- Cu4 Ga3 Sr2 Zn1 (P-4m2, No. 115): r²SCAN maximum ρλ over the transport axes 18.8 ×10⁻¹⁶ Ω m²
- Ag2PSe5 (P1): r²SCAN+rVV10 Ag 4d PDOS at EF (states/eV/Ag atom) 0.20, P 3p PDOS at EF (states/eV/P atom) 0.090, Se 4p PDOS at EF (states/eV/Se atom) 0.38